First-principles data

Formula  Space group  System  Functional  Remark  Result
monoclinic O<sub>2</sub>Zr  P2<sub>1</sub>/c, monoclinic  interstitial Ar diffusion, path: the lowest for long-range travel within one plane, charge 0  PBEsol  not checked against measurements  lowest eigenvalue of the saddle-point elastic dipole tensor relative to the orientation-averaged ground state (positive for lattice expansion) -1.6 eV; intermediate principal component of the activation elastic dipole, saddle point minus orientation-averaged ground state (positive if it expands the crystal) 12.8 eV; maximum eigenvalue of the elastic dipole difference P<sub>saddle</sub> − ⟨P<sub>gs</sub>⟩, with ⟨ ⟩ the average over orientations (positive = expansive) 25.1 eV
HfF4(100)  -  reaction HfCl2* + F* + SiCl4(g) → HfCl3* + SiFCl3(g) at a top Hf atom (originally bonded to 6 F), 1.52 nm² cell  r2SCAN+rVV10  not checked against measurements; a state may be metastable  ΔE<sub>rxn</sub> for the ligand-uptake step 0.06 eV
bare (100) face of TiN  -  reaction [C2H6N]* + Ru(dmbd)(CO)3 → [C2H6N]Ru(dmbd)(CO)2* + CO (Ru(dmbd)(CO)3 = tricarbonyl(2,3-dimethylbutadiene)ruthenium) at a full inhibitor layer of bis(dimethylamino)dimethylsilane (bound by SiMe2(NMe2)2 → SiC4H12N* + C2H6N*; 1.1 per nm²), 1.78 nm² periodic slab, gas held at 10 Pa  transition-state theory on optB88-vdW//r2SCAN+rVV10  not checked against measurements; from a constrained structure, not a true saddle; its electronic state is in doubt; with estimated vibrations  log10 of the net rate per site in s⁻¹ at 150 °C, ignoring competing reactions -15.4; log10 of the net rate per site in s⁻¹ at 250 °C, ignoring competing reactions -13.1; log10 of the net rate per site in s⁻¹ at 350 °C, ignoring competing reactions -11.6
quartz (O<sub>2</sub>Si)  P3<sub>2</sub>21, trigonal  Ge-C pair (Ge<sub>Si</sub>–C<sub>Si</sub>), charge +1, C1 symmetry, local vibrational mode: the 2nd highest of 2  r2SCAN  its lab check passed, but had no case like this  wave number within the harmonic approximation 1481 1/cm; harmonic LVM frequency (defect carbon as ¹³C instead of ¹²C) 1443 1/cm
interstitial N at the metastable form of the coincidence interface of Al3Sc(111) with N-terminated wurtzite AlN(000-1)  -  one solute atom per 1.16 nm², matched at 4:13 surface cells, rotated by 13.9°, AlN strained by 3.2% and 3.2%  r2SCAN  not checked against measurements; an idealized interface, with no sites tried inside the AlN; the clean interface may be only metastable; the fracture surfaces are metastable; the conductor would break within itself first; includes a transfer of charge that parted faces wouldn't have  free surface segregation energy, bulk Al<sub>3</sub>Sc interstitial site → AlN fracture surface (negative when surface-bound) 0.34 eV
amorphous In-Ga-O with In:Ga = 3:1  -  Ga atom (bonded to 5 O at 1.85 to 2.08 Å), defect-free quenched configuration #3  r2SCAN  such values missed their lab check; a learned potential made the glass  C_Q(⁷¹Ga) -6.8 MHz; η<sub>Q</sub> 0.62
clean (10-10)-oriented AlN surface  -  neutral C atom on N's site, surface cell area 1.23 nm²  HSE06-D3(BJ)//r2SCAN+rVV10  r2SCAN+rVV10 missed its lab check  energy change on moving the atom from the sixth layer to the top layer -0.99 eV; segregation energy from the sixth atomic layer to the second atomic layer, negative if favourable -0.44 eV; 6th-to-3rd-layer segregation energy, negative when segregation is favoured -0.30 eV; E<sub>seg</sub>(6→4), negative = favourable -0.09 eV
interstitial oxygen at the asymmetric Σ27 grain boundary (1 -4 1)/(-11 -4 5) in body-centred cubic molybdenum (35.4° misorientation)  -  MLIP stability rank 3/87 (rank 1 most stable), solute coverage 0.79 atoms/nm²  r2SCAN  -  shortest O–Mo interatomic distance 2.01 angstrom; oxygen solute charge by Bader partitioning -1.22 e; oxygen solute atomic volume from Voronoi tessellation 12.2 Å^3